DFT results

HSE06 run on wurtzite AlN, hafnium at the aluminum position adjacent to a nitrogen self-interstitial, most favourable atomic arrangement for each defect charge (remark: not checked against measurements) finished: hydrostatic strain-induced shift in formation energy for charge state q = 0 at ΔV/V = -1.5% = 342 meV, hydrostatic strain-induced shift in formation energy for charge state q = 0 at ΔV/V = +1.5% = -331 meV, formation energy at -2% (001) biaxial strain relative to the unstrained crystal, q = 0 = 1035 meV, formation energy at +2% (001) biaxial strain relative to the unstrained crystal, q = 0 = -965 meV, change in defect formation energy at -1% strain under uniaxial stress along [100] for charge state 0, most favorable orientation = 172 meV, change in defect formation energy at +1% strain under uniaxial stress along [100] for charge state 0, most favorable orientation = -182 meV
r2SCAN+rVV10 run on CH4 adsorbed on bare α-Al2O3(1-102), coverage 0.82 per nm², intact finished: surface distortion energy = 0.03 eV, adsorbate deformation energy = 0.02 eV, interaction energy between the deformed adsorbate and the deformed surface = -0.36 eV, ΔE_c,nl on adsorption (nonlocal dispersion term) = -0.14 eV, ΔZPVE upon adsorption = 0.05 eV, top harmonic vibrational wavenumber of the adsorbate = 3159 cm⁻¹
optB88-vdW//rev-vdW-DF2 run on AlCl3 adsorbed on Al-terminated γ-TiAl(110) precovered with 4.4 N(CH3)2 per nm², supercell area of 1.37 nm² (remark: the same calculation in rev-vdW-DF2 missed its lab check on clean surfaces; the surface itself rearranges; the layer rearranges into a higher form than its reference, and a lower one may exist; it binds differently on the clean surface) finished: adsorption energy relative to that on the clean surface (positive = destabilized) = 0.84 eV
PBE0-D3(BJ) on r2SCAN+rVV10 geometries run on non-crystalline HfAl2O5, one triplet O2 molecule, at one cell's bottleneck, in a ring of 3 Al, 1 Hf and 4 O atoms, centred 1.84 Å from the nearest atom of the undisturbed glass, closest contact O to O 2.11 Å (remark: not checked against measurements; a learned potential made the glass; bonds of the glass change; the search can miss sites where the gas takes an electron or reacts; for the intact gas, which may also react with the glass; the gas is partly an ion, which semilocal DFT favours; some of the gas's spin passes to the glass; another electronic state may be lower; a lower path may be missing) finished: energy barrier for permeation from the gas phase to the highest saddle point on the most favourable path through the glass = 4.00 eV, diffusion barrier (highest point on the lowest-barrier path through the glass, relative to the lowest-energy site) = 3.19 eV
rev-vdW-DF2//r2SCAN+rVV10 run on fluorinated MgO(111), with 13.1 F per nm², reaction Mg(CH3)* + F* + CH4(g) → Mg(CH3)2* + HF(g) at a top Mg atom (originally bonded to 3 O and 3 F), 1.22 nm² supercell (remark: not checked against measurements) finished: reaction energy for uptake of the ligand = 3.22 eV
r2SCAN on HSE06 geometries run on tetragonal SrTiO3 (I4/mcm), Tc on Ti's site, charge 0, spin 3/2, about C1 symmetry, nucleus: O with 1 Ti at 1.92 Å, 1 Tc at 1.99 Å and 3 Sr at 2.71 to 2.78 Å, 1.99 Å from the atom with the most spin, mean of 2 alike (remark: some of the distortion may be the host's own; in a test radical the isotropic part was over 25% off the all-electron value) finished: ¹⁷O hyperfine coupling (A_xx + A_yy + A_zz)/3 = -2.09 MHz, ¹⁷O dipolar hyperfine coupling T (A∥ = a_iso + 2T) = 1.88 MHz
HSE06 ΔSCF on r2SCAN+rVV10 geometries run on beta-Ga2O3 (010) (clean surface), surface Ga atom (bonded to 3 O, and to F of the adsorbate; 0.1 Å below the adsorbate-free surface's top heavy atom) beside reacted hexafluorobutadiene (split into F (on Ga) and C4F5 (on Ga and O)), adsorbed at an areal density of 0.73/nm² (remark: its lab check passed, but had no case like this; the surface is metastable, as it has a lower form; other products may be lower) finished: Ga 2p3/2 relative binding energy (substrate line set to zero) = 0.05 eV
PBEsol on rescaled r2SCAN geometries run on additional O atom in a-Ru50Ti50, in one cell, at the highest saddle of the easiest endless path, with nearby atoms Ti 1.92, Ti 2.00, Ti 2.02, Ru 2.11, Ru 2.19 Å away, without zero-point energy (remark: not checked against measurements; for H in metallic glasses such barriers are mostly above the measured ones; a learned potential made the glass) finished: permeability activation energy E_Φ per atom referenced to ³O2(g) = -2.32 eV, activation energy for diffusion = 1.72 eV
r²SCAN run on Ir interstitial in a-Y2O3, charge state 0, averaged over the lowest-energy site in each cell (remark: not checked against measurements; a learned potential made the glass) finished: incorporation energy with respect to bulk Ir = 2.67 eV, solution energy with a gas-phase Ir atom as reference = -4.43 eV
r2SCAN on HSE06 geometries run on o-HfO2 (Pca21, no. 29), nitrogen at the oxygen position adjacent to tantalum at the hafnium position, charge +1, spin 1/2, on the O site with 3 Hf at a mean 2.10 Å, about C1 symmetry, nucleus: O with 1 Ta at 2.14 Å and 3 Hf at 2.16 to 2.28 Å, 2.63 Å from the atom with the most spin (remark: the electron may be partly the host's own; in a test radical the isotropic part was over 25% off the all-electron value) finished: ¹⁷O hyperfine coupling (A_xx + A_yy + A_zz)/3 = -19.4 MHz, ¹⁷O dipolar hyperfine coupling T (A∥ = a_iso + 2T) = -7.71 MHz
r2SCAN + T-matrix and Boltzmann transport run on zinc blende GaSb, yttrium at the gallium position, neutral, Y relaxed off-center, resembling a vacancy-interstitial pair (remark: this method missed its lab check) finished: defect concentration giving Δκ_L/κ_L,0 = −10% at 300 K = 1.4e+18 cm⁻³, defect concentration giving Δκ_L/κ_L,0 = −50% at 300 K = 2.5e+19 cm⁻³
PBEsol on r2SCAN geometries run on hexagonal TiB2 (P6/mmm, no. 191), germanium hopping between interstitial positions (remark: not checked against measurements) finished: migration barrier within the (001) plane = 3.65 eV, E_m (3D), upper bound = 3.85 eV, ΔE (true interstitial − most stable form, on a host atom's site) = 2.91 eV, diffusion barrier between interstitial sites, excluding paths that rest on a host atom's site = 0.74 eV
PBEsol run on ZnInGaO4 (R3m), Fe on In's site, ordered model, charge +1, 4 unpaired electrons (remark: its small supercell probably lowers the symmetry) finished: on-site IFC of Fe (softest axis) = 8.7 eV/Å², intermediate principal on-site spring constant k_mid of iron = 18.3 eV/Å², largest eigenvalue of the on-site force-constant matrix of Fe = 21.2 eV/Å²
LC-ωPBE-D3(BJ)/SMD//B3LYP-D4 run on HF-mediated aqueous cleavage, with H3O⁺, of the Si-Si bond of SiHF-Si on a cage edge, in a ten-atom silicon cluster model capped with H mimicking a (100) face, explicit solvation by 3 extra waters, 1 molar etchant in preassociated form, associative channel (remark: this method missed its lab check; B3LYP-D4 and ωB97M-V disagree, so the saddle may be misplaced) finished: Δ‡G at 25 °C (greatest increase from the reactants or any preceding local minimum) = 118.9 kJ mol⁻¹, log10(k_Eyring/s⁻¹) per bond at 25 °C with 1 mol/L pre-associated etchant = -8.0
RPBE//rev-vdW-DF2 run on cleavage of SiH3CH3* into SiH2CH3* and H* on CoSi(100) with Co/Si termination and 1.9 preadsorbed EtCp per nm², supercell area of 1.56 nm² (remark: it may split as it lands) finished: forward barrier E_a,fwd, referenced to the adsorbed reactant = 0.18 eV
r2SCAN+rVV10 run on rock salt Al0.67Sc0.33N with Zn on 4.17% of the cation sites and O on 4.17% of the anion sites, stress-free, one quasi-random Al30Sc16Zn2N46O2 cell (remark: not checked against measurements) finished: cell parameter a = 4.224 Å
LC-ωPBE-D3(BJ)/SMD//B3LYP-D4 run on Ti–N bond cleavage in Ti(OH)3-NHTi(OH)3 (a cluster model of an oxidized titanium nitride surface) by HF2⁻ in aqueous solution, with 3 extra explicit water molecules and 1 M etchant, route where the new group first attaches to the metal (remark: this method missed its lab check; the metal has fewer neighbors than in many solids, so may react far more easily than its film; the metal may hold too few waters; ωB97M-V's barriers on metals are below measured ones; forms with a further bridge, which can be much lower, were left out) finished: Δ‡G at 25 °C (greatest increase from the reactants or any preceding local minimum) = 21.8 kJ mol⁻¹, decadic logarithm of the Eyring–Polanyi rate per bond in s⁻¹ at 25 °C with etchant at 1 mol dm⁻³ = 9.0
optB86b-vdW on r2SCAN geometries run on tetragonal W2N (I41/amd, no. 141), zirconium at the tungsten position (remark: not checked against measurements; the host's order may not be its lowest) finished: Zr impurity formation energy, referenced to bulk Zr and bulk W = -2.23 eV
rev-vdW-DF2 run on HI* dissociation into H* and I* on C6H6-covered Mo(110) (C6H6 coverage 1.7 nm⁻²), supercell area of 1.75 nm² (remark: this method missed its lab check on clean surfaces' barriers) finished: forward barrier E_a,fwd, referenced to the adsorbed reactant = 0.02 eV, reverse reaction barrier with respect to separately adsorbed products = 2.52 eV
optB86b-vdW on r2SCAN geometries run on cubic Ag (Fm-3m, no. 225), vacancy-mediated titanium diffusion, occupying the Ag lattice site, associated with a missing Ag atom finished: Ti magnetic moment in the lowest-energy configuration = 0.66 μ_B
r2SCAN ΔSCF on r2SCAN+rVV10 geometries run on a-Ta2O5 (4.7 OH/nm²), Al atom (in C4H10Al; bonded to 2 C, and to 2 O of the surface) of the adsorbed product of the step O-H* + AlEt3 → O-AlEt2* + C2H6, adsorbed at an areal density of 0.79/nm² (remark: not checked against measurements; one small patch, and a learned potential made the glass; the surface is metastable, as it has a lower form; the product may have lower forms) finished: ΔBE(Al 2p3/2) relative to Al bound to 3 C in TEAl vapor = -1.88 eV, initial-state part of the Al 2p3/2 shift (relative to Al bonded to 3 C in gaseous AlEt3) = -0.77 eV, final-state (screening) part of the Al 2p3/2 shift (relative to Al bonded to 3 C in gaseous AlEt3) = -1.11 eV
rev-vdW-DF2 run on solid-state FeMn2(CO)14, crystal of discrete molecules packed in C2/m, 2 f.u. in the primitive cell (remark: this method missed its lab check on differences between like compounds; this functional's sublimation energies depend on the pseudopotentials) finished: sublimation energy excluding zero-point and thermal contributions = 106.2 kJ mol⁻¹, ΔH_sub(298 K) = 101.4 kJ mol⁻¹, crystal dissociation energy into unrelaxed monomers = 110.8 kJ mol⁻¹, energy change upon gas-phase geometry optimization of a molecule extracted from the crystal = -4.6 kJ mol⁻¹
optB88-vdW on rev-vdW-DF2 geometries run on bare Ni(111), ordered monolayer of the phosphonic acid C10H6F17O3P (R-PO(OH)2 → RPO3H* + ½ H2, R = 1H,1H,2H,2H-perfluorodecyl), 3.21 molecules per nm², 1 per cell (remark: not checked against measurements) finished: grafting energy per molecule from the vapour onto the ungrafted surface (favourable when negative) = -2.74 eV
r2SCAN+rVV10 run on fluorine-passivated Si(100)-2×1 surface with one fluorine atom on each dimer atom, etch step Cl2(g) → Cl (on a further Si and a further Si) + Cl (on the site's own Si), with the surface's Si-Si parted (the first reaction of Cl2 near the Si-Si back bond of (*Si)2SiF2; once the site has reacted with 1 F2), cell area 1.18 nm² (remark: its k-points omit Γ, so the gap may be too wide) finished: vacuum-referenced highest occupied eigenvalue of the slab prior to the step = -6.76 eV, position of the slab's lowest empty level prior to reaction, with the vacuum level set to zero = -5.31 eV